First-principles data

amorphous InGaZnO4 cooled from the melt at 270 K/ps, Zn atom (bonded to 5 O and 1 H; to 6 O without the defect; 1.85 Å from the defect) at an O vacancy holding one H (charge +1; as H on metal; the missing O was bonded to 2 In and 2 Zn; nearest metals Zn at 2.0 Å, Zn at 2.0 Å, In at 2.1 Å, Zn at 3.2 Å and Ga at 3.3 Å) by HSE06 on r2SCAN geometries (remark: such values missed their lab check; a learned potential made the glass; includes a lasting rearrangement of the glass; the sign means little, as η is near 1) -> ⁶⁷Zn quadrupole coupling constant (C_Q) -4.4 MHz